| Compound | Case | Theory | Remark | Result |
|---|---|---|---|---|
| a free-standing (112) film of 8 cation layers cut from tetragonal (P42/nmc) ZrO2 | indexed on a 3.6 × 3.6 × 5.2 Å cell, with 1 H2O taken up on each face per 37 Å² cell | r²SCAN+rVV10 | not checked against measurements; it may have no barrier to the lower form; only metastable | ⟨q_Bader⟩ of cations in cation layer 1 (surface layer = 1, average of both faces) 2.65 e; ⟨q_Bader⟩ of cations in cation layer 2 (surface layer = 1, average of both faces) 2.66 e; ⟨q_Bader⟩ of cations in cation layer 3 (surface layer = 1, average of both faces) 2.70 e; ⟨q_Bader⟩ of cations in cation layer 4 (surface layer = 1, average of both faces) 2.68 e |
| substrate-free HfO2 film 5 cation layers thick, cut parallel to the (101) plane of the tetragonal P42/nmc crystal | indexed on a 3.6 × 3.6 × 5.2 Å cell, 1×2 cell, bare | r²SCAN+rVV10 | not checked against measurements; it may have no barrier to the lower form; only metastable | ⟨q_Bader⟩ of cations in cation layer 1 (surface layer = 1, average of both faces) 2.65 e; ⟨q_Bader⟩ of cations in cation layer 2 (surface layer = 1, average of both faces) 2.68 e; ⟨q_Bader⟩ of cations in cation layer 3 (surface layer = 1, average of both faces) 2.68 e |
| freestanding Hf0.5Zr0.5O2 membrane with (010) faces and 6 cation layers, derived from the polar oIII polymorph (Pca2_1) | polar axis c, Hf and Zr in alternate planes, with 2 HF taken up on each face per 27 Å² cell | r²SCAN+rVV10 | not checked against measurements | ⟨q_Bader⟩ of cations in cation layer 1 (surface layer = 1, average of both faces) 2.71 e; ⟨q_Bader⟩ of cations in cation layer 2 (surface layer = 1, average of both faces) 2.67 e; ⟨q_Bader⟩ of cations in cation layer 3 (surface layer = 1, average of both faces) 2.67 e |